DFT results

According to harmonic transition-state theory on r2SCAN+rVV10//rev-vdW-DF2, Si$_2$H$_6$* → 2 SiH$_3$* at the Si-terminated CoSi$_2$(111) surface covered beforehand by 6.3 CH$_2$CHCH$_2$ per square nanometre (1.12 nm² cell) (remark: the same calculation in rev-vdW-DF2 missed its lab check on clean surfaces' barriers; the surface itself rearranges; the layer rearranges into a higher form than its reference, and a lower one may exist; the search may have missed a lower arrangement of the layer; no saddle, and the path may rise further) has a log10 of the site-normalized backward rate constant in s⁻¹ at unit coverages, 300 °C of 1.2.
At the HSE06 level, interstitial C in C (Fd-3m) (net spin 1 μB at charge -1 and 0 μB at charge -2, in a metastable form at charge -1) (remark: such energies were too low in their lab check) shows a vertical photoluminescence energy for electron capture at charge -1 of 0.29 eV, a Franck-Condon photoionization energy for electron release from charge -2 of 0.43 eV, a photon energy of vertical emission on hole capture at charge -2, if radiative of 4.86 eV and a vertical valence-band-to-defect transition energy, initial charge -1 of 5.01 eV.
According to r2SCAN+rVV10//rev-vdW-DF2, the reaction AlH2(hfac)* → AlH(hfac)* + H* on Cu(111) (hfac: hexafluoroacetylacetonate) (remark: the same calculation in rev-vdW-DF2 missed its lab check; the saddle is mainly another motion than the bond's breaking) has a transition-state level on the energy profile, with the gas-phase reactant as zero of -1.88 eV.
At the r2SCAN level, AlN (hexagonal, P63mc) with 6.25% S occupancy on the N site (3.0×10²¹ cm⁻³) (periodic array of neutral dopants, at the undoped r2SCAN lattice, no spin-orbit coupling) (remark: not checked against measurements; one dopant per cell can't show mixed charge states) shows a no. of free carriers per dopant (host conduction or valence band) of 0.00.
At the r2SCAN level, a substitutional erbium impurity at the magnesium site in tetragonal magnesium fluoride shows a Bader charge on Er for defect charge state q = +1 of 2.38 e.
According to RPBE ΔSCF on r2SCAN+rVV10 geometries, a surface Ir atom (bonded to 9 Ir, and to Si of the adsorbate; 1.2 Å below the adsorbate-free surface's top heavy atom) beside reacted SiBr4 (split into Br2Si (on Ir and O) and 2 × Br (on Ir)) on Ir(111), with a quarter layer of O in fcc hollows (2×2) (coverage 0.98 per nm²) (remark: its lab check passed, but had no case like this; other products may be lower) has a BE(Ir 4f7/2) relative to the Fermi edge with single-line experimental calibration of 60.53 eV and a ΔBE(Ir 4f7/2) vs. the substrate peak of -0.28 eV.
According to r2SCAN+rVV10, polar orthorhombic (Pca21) HfO2 with Sc on 6.25% of the cation sites and Mo on 3.12% of the cation sites (stress-free, one quasi-random Hf29Sc2MoO64 cell) (remark: not checked against measurements) has a unit-cell edge length a of 5.229 Å, a b-axis length of 5.008 Å and a lattice constant c of 5.039 Å.
At the r2SCAN+rVV10 level, a vacuum-separated ZrO$_2$ (101) slab containing 6 cation planes and constructed from the tetragonal structure (space group P42/nmc) (indexed on a 3.6 × 3.6 × 5.2 Å cell, bare, doped with 1 Al for Zr and 1 F for O per 45 Å² cell, dopants in the middle layers) (remark: not checked against measurements) shows a mean change on doping in the bond vectors of cation layer 1, counted from the surface, mean of both faces of 0.14 Å, a mean change on doping in the bond vectors of cation layer 2, counted from the surface, mean of both faces of 0.12 Å and a mean change on doping in the bond vectors of cation layer 3, counted from the surface, mean of both faces of 0.18 Å.
At the r2SCAN on HSE06 geometries level, Al on Hf's site next to interstitial H in HfZrO4 (Pc) (polar orthorhombic phase, Hf and Zr in alternate (001) planes, charge +1, spin 1/2, about C1 symmetry, nucleus: O with 2 Hf at 2.06 to 2.13 Å and 1 Zr at 2.19 Å, 2.59 Å from the atom with the most spin) (remark: a lower, rearranged state exists; in a test radical the isotropic part was over 25% off the all-electron value) shows an isotropic ¹⁷O HFCC of -18.0 MHz and an anisotropic part b of the ¹⁷O hyperfine interaction (A∥ = a$_{iso}$ + 2b) of -18.7 MHz.
According to r2SCAN+rVV10//rev-vdW-DF2, Ru(acac)2(CO)$_2$* → Ru(CH$_3$C(O)CHC(CH$_2$)O)(acac)(CO)$_2$* + H* on Ru(0001)/C$_2$H$_5$ (4.4 C$_2$H$_5$ per nm²) (1.59 nm² cell, acac: acetylacetonate) (remark: the same calculation in rev-vdW-DF2 missed its lab check on clean surfaces' barriers; the layer rearranges into a higher form than its reference, and a lower one may exist; the search may have missed a lower arrangement of the layer; any barrier to entering the layer is left out; the top lies below the separated reactants or products) has a transition-state level on the energy profile, with the gas-phase reactant as zero of -2.18 eV.
At the ωB97M-V//ωB97X-D3(BJ) level, the gas-phase protolysis RuCl4 + HBr → RuBrCl3 + HCl (remark: this method missed its lab check on transition metals' reaction enthalpies; a ground state's spin is unsure) shows a reaction enthalpy ΔH$_r$ (298 K) of -17.7 kJ mol⁻¹, a reaction free energy ΔG at 100 °C and 1 bar of -20.6 kJ mol⁻¹, a reaction free energy ΔG at 200 °C and 1 bar of -21.3 kJ mol⁻¹, a reaction free energy ΔG at 300 °C and 1 bar of -21.9 kJ mol⁻¹ and a reaction free energy ΔG at 400 °C and 1 bar of -22.5 kJ mol⁻¹.
According to r2SCAN+rVV10 on rev-vdW-DF2 geometries, an ordered monolayer of the phosphonic acid C12H11O3P (R-PO(OH)2 → RPO3H* + H*, R = biphenyl-4-yl, H* on a surface anion) on bare GaN(10-10) (2.43 molecules per nm², 2 per cell) (remark: not checked against measurements; protons moved, so the layer isn't quite the equation's product) has a per-molecule reaction energy ΔE$_r$ (from the uncoated surface and gaseous reactant, ΔE$_r$ < 0 favorable) of -5.96 eV.